Calculations on NaCmSe2 (space group R-3m) with r2SCAN+rVV10 yield an electron density of states mass of 1.1 m_e, an effective density of conduction states at 300 K of 3e+19 per cm³, a distance to the next conduction band of its spin of 0.03 eV, a hole mass of 1.1 m_e, a hole density of states mass of 2.1 m_e and an effective density of valence states at 300 K of 7.7e+19 per cm³.
With r2SCAN+rVV10, we obtain for C15H14N4O4 (space group P-1) an electron density of states mass of 8.0 m_e, an effective density of conduction states at 300 K of 5.7e+20 per cm³, a distance to the next conduction band of 0.02 eV, a hole mass of 4.5 m_e, a hole density of states mass of 6.2 m_e and an effective density of valence states at 300 K of 3.9e+20 per cm³.
With r2SCAN+rVV10, we obtain for C8H7Br3N2O3 (space group P-1) an electron density of states mass of 5.8 m_e, an effective density of conduction states at 300 K of 3.5e+20 per cm³, a distance to the next conduction band of 0.00 eV, a hole mass of 5.7 m_e, a hole density of states mass of 4.5 m_e and an effective density of valence states at 300 K of 2.4e+20 per cm³.
With DFT (r2SCAN), we obtain for PbCd4O5 (space group I4/m) an electron density of states mass of 2.5 m_e, an effective density of conduction states at 300 K of 9.7e+19 per cm³, a distance to the next conduction band of 2.24 eV, a hole mass of 0.59 m_e, a hole density of states mass of 2.9 m_e and an effective density of valence states at 300 K of 1.2e+20 per cm³.